First-principles data

DFT-r2SCAN run on B1 Pd2 (space group Fm-3m) finished: crystal density = 9.84 g/cm^3, cohesive energy = 4.95 eV/atom, electronic density of states at the Fermi level N(E_F) = 0.202 per eV per atom [observed: B1 Pd2 (anti-CaCl2 type, Pnnm): density 9.93 g/cm³ (calculated from lattice constants, X-ray)]
DFT-PBEsol run on Cu2 Mg1 Si2 (116) (space group I4/mmm) finished: γ_surf = 1.21 J m⁻²
DFT-r2SCAN run on Al1 Li5 Mg1 Si1 (space group R3m) finished: crystal density = 1.43 g/cm^3, cohesive energy = 2.40 eV/atom, electronic density of states at the Fermi level N(E_F) = 0.27 per eV per atom
r²SCAN+rVV10 run on Ge3 Li1 Sr2 (space group Fddd) finished: charge-current spin polarization P_j (majority spin positive) = 0.00 %, r.m.s. velocity on the Fermi surface = 2.11 10⁵ m/s, minimum plasma energy ħω_p over all directions = 0.65 eV, resistivity × mean free path (ρλ) = 166.5 10⁻¹⁶ Ω m², ρλ along the best axis = 111.8 10⁻¹⁶ Ω m², ρ_0λ along the worst transport axis = 238.7 10⁻¹⁶ Ω m²
r²SCAN+U run on Cu3VO4 (copper(I) vanadate) (space group I-42m) finished: crystal density = 5.40 g/cm^3, E_hull (compound itself excluded from the hull) = 6 meV per atom
r²SCAN+rVV10 run on SnGeS2 (space group P21/m) finished: average volume per atom = 22.7 Å3/atom
DFT-r2SCAN run on Co2 Pt1 (space group Cmcm) finished: net magnetization = 1.40 μB/atom
DFT-PBEsol run on Mg2HfB6 (space group Cmmm) finished: electron-phonon resistivity at room temperature along the direction of highest conductivity = 7.01 micro-ohm cm, electrical resistivity anisotropy ratio (max/min) = 1.85, phonon-limited electrical resistivity at 77 K from the Ziman formula = 0.52 micro-ohm cm, temperature coefficient of the phonon-limited resistivity at room temperature = 0.563 % per K, Drude relaxation time at room temperature = 21.1 fs, Drude plasma frequency ω_p from PBEsol = 4.92 eV
Boltzmann equation in the hybrid HSE06 run on HgZn2Be7Te10 (space group P-4m2), temperature: 300 finished: direction-averaged lattice thermal conductivity κ_lat at room temperature from the HSE06 phonon BTE = 8.08 W/m-K, smallest principal value of the HSE06 BTE lattice thermal conductivity tensor at room temperature = 2.93 W/m-K, κ_L anisotropy (max/min) at room temperature from the HSE06 phonon BTE = 3.63, HSE06-BTE average phonon linewidth normalized by frequency at room temperature = 0.82 %, relative weight of the Wigner coherence term in κ_lat at room temperature (BTE with the HSE06 hybrid functional) = 1.58 %
DFT-r2SCAN run on As1 Cs1 O3 Sr1 (space group P21/c) finished: calculated smallest direct band-gap energy E_g,dir = 4.11 eV
DFT-PBEsol run on Lu5YN4 (space group R-3m) finished: incompressibility = 109 GPa
phonons at Γ and the response to a field (r²SCAN) run on ZnInGaO4 (indium gallium zinc oxide) (space group Imma), temperature: 300, bands: hse06, carriers: electrons, doping: 19 finished: relative permittivity ε_r (static, AMSET input) = 11.4, effective energy of the polar optical phonons = 67 meV
DFT-r2SCAN run on Ge1 O8 Zr3 (105) (space group I-42m) finished: γ_surf = 1.57 J m⁻²
DFT-r2SCAN run on B4 Cr4 Si1 (space group Immm) finished: G = 196 GPa, elastic modulus (E) = 474 GPa
DFT-r2SCAN run on Cr7 Cs6 Te10 (010) (space group Amm2) finished: E_vac − E_VBM = 2.98 eV
r²SCAN+D4 run on SbTe (space group R-3m) finished: crystal density = 6.52 g/cm^3, E_hull (compound itself excluded from the hull) = 62 meV per atom, electronic density of states at the Fermi level N(E_F) = 0.50 per eV per atom